Computed values

Task: estimate the PBEsol ΔSCF on r²SCAN+rVV10 geometries result for an O atom (in C4H11O3Si; bonded to H and Si) of the adsorbed product of the step O-Si(OEt)3* + H2O → O-Si(OH)(OEt)2* + EtOH (earlier: Si(OEt)4 binds at O-H and loses OEt as EtOH) on hydroxylated monoclinic HfO2(-111), with 2.3 terminal OH and 2.3 bridging OH per nm² (coverage 0.76 per nm²) (remark: its lab check passed, but had no case like this; the product may have lower forms).
Answer: binding energy E$_b$ of the oxygen 1s level with respect to the vacuum level of the surface without adsorbates (calibrated to one measured line) 536.97 eV and O 1s relative binding energy (substrate line set to zero) 1.62 eV

Task: estimate the rev-vdW-DF2 result for the band of the rock of CH3 bonded to O (2 modes per cell) at the reacting site before the step OMe* + H* → MeOH (earlier: MeOH dissociates at a bond to H) on pristine Mo(110) (supercell cross-section 1.1 nm²) (remark: not checked against measurements).
Answer: surface-normal component of the infrared intensity per cell 0.2 km/mol

Task: estimate the transition-state theory on rev-vdW-DF2 result for a lone Fe ad-atom directly on RuAl(110), with no layer in between (remark: the same calculation in r2SCAN+rVV10 missed its lab check on barriers).
Answer: per-path rate constant for hopping in the lowest-barrier direction at 25 °C 0.019 s⁻¹, per-path rate constant for hopping in the lowest-barrier direction at 100 °C 14 s⁻¹, per-path rate constant for hopping in the lowest-barrier direction at 250 °C 26000 s⁻¹ and per-path rate constant for hopping in the lowest-barrier direction at 400 °C 1.7e+06 s⁻¹

Q: What does DD-RSH-CAM give for an Ir-for-Al substitution in zinc blende AlSb (remark: spin-orbit coupling matters here, and is left out; less sure for a partly filled d or f shell)?
A: The (+/0) level relative to the valence band maximum is 0.48 eV, the donor ionization energy (+/0) is 1.31 eV, the acceptor ionization energy (0/-) is 0.95 eV, the (0/-) level's depth below the conduction band minimum is 0.85 eV, the (-/2-) level relative to the valence band maximum is 1.34 eV and the (-/2-) level's depth below the conduction band minimum is 0.46 eV.

Q: What does hybrid DFT (HSE06) give for a Te-for-O substitution in bixbyite In$_2$O$_3$ [Ia$\bar{3}$] (N↑ − N↓ equivalent to 1 μB at q = +3 and 0 μB at q = +2, higher-lying local minimum at q = +3) (remark: it has rearranged away from the named sites; one charge is never the lowest (negative U); the host also self-traps holes; such energies were too low in their lab check)?
A: The vertical photoionization energy for hole emission from charge state +3 is 1.83 eV.

Q: What does DFT (r2SCAN) give for the polar Pca2₁ phase of ZrO$_2$ with 12.5 cat.% Sc and compensating vacancies on 3.12% of O sites (film orientation (001), +2% biaxial strain, Zr$_{28}$Sc$_4$O$_{62}$ simulation cell, one quasi-random structure) (remark: not checked against measurements; the polar phase is strongly distorted)?
A: The a-axis length is 5.356 angstrom, the cell parameter b is 5.175 angstrom and the lattice constant c is 5.062 angstrom.

Q: What does HISS + one-dimensional multiphonon theory with HSE06 coupling give for Hf on Si's site next to interstitial O in beta-Si3N4 [P63/m] (net spin 1 μB at charge -1 and 0 μB at charge -2, in a metastable form at charge -2) (remark: one charge is never the lowest (negative U); such values missed their lab check badly, and real capture can be far faster)?
A: The electron capture cross-section σ$_n$ at 300 K via direct multiphonon emission, defect charge q = -1 before capture is 1.8e-24 cm².

Task: estimate the RPBE//rev-vdW-DF2 result for CH3CHOH adsorbed on Ru(0001) precovered with 2.9 PF3 per nm² (1.02 nm² cell) (remark: the same calculation in rev-vdW-DF2 missed its lab check on clean surfaces).
Answer: energy of formation from CH$_4$(g), H$_2$O(g) and H$_2$(g) 2.52 eV and change in E$_{ads}$ with respect to the pristine surface (positive = less strongly bound) 0.05 eV